At the r²SCAN level, ordered LaZn2Sn0.5Ge1.5 (P-4m2) shows an average Bader volume of La of 23.5 Å3, an average Bader volume of Zn of 16.3 Å3, an average Bader volume of Sn of 25.0 Å3 and an average Bader volume of Ge of 23.6 Å3. According to r²SCAN + SOC, Li2SrMgCl6 (R3) has a VB spin splitting of 0.00 meV and a CB spin splitting of 0.00 meV. At the r²SCAN+U shifted to the HSE06 gap level, CsKUF6 (P312) shows a long-wavelength refractive index of 1.41, an electronic dielectric constant of 1.97, a 589 nm refractive index of 1.41, a birefringence Δn at long wavelengths of 0.016, a birefringence (λ = 589 nm) of 0.017 and a reciprocal dispersive power of 71. According to r²SCAN+rVV10, BaAu2Br8 (I422) has a theoretical Eg of 0.97 eV. At the r²SCAN level, Hf2ZrNb (P4/mmm) shows a ΔHf of 0.11 eV/atom. According to r²SCAN, Pd5AgBi2 (I4/mmm) has a C_abs/V of a small sphere in water (400–700 nm) of 15 μm²/μm³ and a C_abs/V of a small sphere in water (700–1350 nm) of 4.4 μm²/μm³. At the r²SCAN shifted to the HSE06 gap level, HgAsP (P1) shows a long-wavelength refractive index of 4.29, an electronic dielectric constant of 18.4, a 589 nm refractive index of 4.47, a birefringence Δn at long wavelengths of 0.363, a birefringence (λ = 589 nm) of 1.034 and a direct absorption edge (α = 1 μm⁻¹) of 0.79 eV. According to r²SCAN, Mg3Ir5B2 (P4/mbm) has a D(EF) with spin-orbit interaction of 0.38 per eV per atom and a SOC-corrected cohesive energy of 5.41 eV/atom. At the r²SCAN level, SrZnF4 (P2_1/c) shows a hole effective mass along c of 0.98 m0 and a m*h,b of 18 m0. According to r²SCAN shifted to the HSE06 gap, Ho2Si2O7 (P-1) has a long-wavelength refractive index of 1.77, an electronic dielectric constant of 3.14, a 589 nm refractive index of 1.79, a birefringence Δn at long wavelengths of 0.028, a birefringence (λ = 589 nm) of 0.029 and a reciprocal dispersive power of 66. According to r²SCAN, Sc3RhC4 (C2/m) has a principal component of the electric field gradient at the rhodium site of 1.84 ×10²¹ V/m² and a (Vxx − Vyy)/Vzz at the Rh site of 0.13. According to r²SCAN, Hf2ZrIr2In3 (Amm2) has an elastic stiffness constant C11 of 170 GPa, an elastic stiffness constant C12 of 108 GPa, an elastic stiffness constant C13 of 108 GPa, an elastic stiffness constant C22 of 226 GPa, an elastic stiffness constant C23 of 112 GPa and an elastic stiffness constant C33 of 229 GPa. According to r²SCAN, RaAmO3 (R-3c) has a principal component of the electric field gradient at the radium site of 4.91 ×10²¹ V/m², a (Vxx − Vyy)/Vzz at the Ra site of 0.24, a principal component of the electric field gradient at the oxygen site of 2.73 ×10²¹ V/m², a (Vxx − Vyy)/Vzz at the O site of 0.12, an O quadrupolar coupling magnitude of 1.69 MHz and a position of the highest-frequency peak in the oxygen NQR spectrum of 0.505 MHz. According to r²SCAN, Ca6CoN5 (P6_3/mcm) has an electron effective mass m* of 26.00 m0. At the r²SCAN level, CaRuBO5 (C2/c) shows an energy offset ΔE to the next same-spin valence band of 0.00 eV. According to r²SCAN, MgGa7 (Fm-3m) has a colour parameter L* of 96, a CIELAB red-green coordinate a* of 1, a b* of -1 and a CIELAB chroma C* of 1. At the r²SCAN+rVV10 level, KTaS4 (C2/c) shows a G of 10.7 GPa, an E of 27.1 GPa, a transverse contraction ratio of 0.26, a density of 3.75 g/cm³, a bulk modulus of 15.5 GPa and a universal anisotropy factor AU of 5.0. At the r²SCAN level, Zr6Ru5Cu (Immm) shows an imaginary part of the dielectric constant due to interband transitions at 3 eV of 19 and an imaginary part of the dielectric constant due to interband transitions at 5 eV of 14. According to r²SCAN, HfIr (P2_1/m) has a minimum Hf–Ir interatomic distance of 2.73 Å. At the r²SCAN level, ScCoPdSn (F-43m) shows an average net Bader charge per Sc atom of 1.53 e, an average net Bader charge per Co atom of -0.37 e, an average net Bader charge per Pd atom of -1.10 e and an average net Bader charge per Sn atom of -0.06 e. According to r²SCAN, SrCuAu11 (C2/m) has a PDOS(EF) of strontium 4d orbitals per eV per atom of Sr of 0.26, a PDOS(EF) of copper 3d orbitals per eV per atom of Cu of 0.11 and a PDOS(EF) of gold 5d orbitals per eV per atom of Au of 0.070. According to r²SCAN, CaYCo2Si4 (Amm2) has a V/N of 16.4 Å^3/atom. According to r²SCAN, NbNi2B2 (Cmc21) has a resistivity × MFP, worst axis of 25.4 ×10⁻¹⁶ Ω m². At the HSE level, Li4Tb3BiSe8 (R-3m) (remark: 4f levels left out) shows a theoretical Eg of 2.57 eV. According to r²SCAN, Zr4Co4Ge7 (I4/mmm) has a PDOS(EF) of zirconium 4d orbitals per eV per atom of Zr of 0.57, a PDOS(EF) of cobalt 3d orbitals per eV per atom of Co of 0.76, a PDOS(EF) of germanium 4s orbitals per eV per atom of Ge of 0.014 and a PDOS(EF) of germanium 4p orbitals per eV per atom of Ge of 0.13. According to r²SCAN, Cu2MgIn2S5 (Cm) has a first-order pressure coefficient of the electronic gap of 50.1 meV/GPa, a theoretical V(dE_g/dV) of -3.49 eV, a theoretical logarithmic volume derivative of the minimum direct bandgap of -3.49 eV and a bulk modulus of 69.7 GPa. At the r²SCAN level, ZrAuGa (P-6m2) shows a reflectivity at 450 nm of 52 %, a reflectivity at 550 nm of 57 %, a reflectivity at 633 nm of 54 % and a reflectivity at 650 nm of 54 %. At the r²SCAN + SOC level, KPb2AcCl8 (Pmmm) shows a VB spin splitting of 0.00 meV, a linear spin-splitting coefficient for holes of 0.00 eV Å, a CB spin splitting of 0.00 meV and a spin-splitting parameter α of the conduction band of 0.00 eV Å. At the r²SCAN level, Sc3Rh5Si2 (P4/mbm) shows a wavelength of the reflectance dip of 510 nm and a reflectance at the dip of 39 %. According to r²SCAN+rVV10, GaAtCl (C2/m) has a valence-band hole effective mass at an angle of 16° to a of 0.44 m0, a m*h,b of 1.7 m0 and a hole effective mass at 16° from the normal to the ab plane of 2.4 m0. At the r²SCAN+U shifted to the HSE06 gap level, ScInCrF6 (C2) shows a refractive index (589 nm, 3° from c) of 1.58, a real part of the refractive index for E ∥ b at 589 nm of 1.59 and a 589 nm index of refraction with vibration direction approximately normal to (100) of 1.60. According to r²SCAN, Cu3SiSe4 (I-42m) has a ħω_p of 2.72 eV, an RMS Fermi velocity of 2.87 ×10⁵ m/s, a ρλ of 21.2 ×10⁻¹⁶ Ω m², a minimum plasma frequency of 2.65 eV, a highest plasma frequency ωp in any direction of 2.76 eV and a best-axis ρλ of 19.8 ×10⁻¹⁶ Ω m².